tetragonal LaMgAu2Ga (I-4m2, No. 119) by r2SCAN → La 5d PDOS at EF (states/eV/La atom) 1.02, La 4f PDOS at EF (states/eV/La atom) 0.14, Au 5d PDOS at EF (states/eV/Au atom) 0.091, Ga 4s PDOS at EF (states/eV/Ga atom) 0.049, Ga 4p PDOS at EF (states/eV/Ga atom) 0.87